First-principles data

Calculations on WPtAl (I-4m2, tetragonal) with DFT-r2SCAN yield a lattice constant a of 4.081 Å and a lattice constant c of 21.97 Å.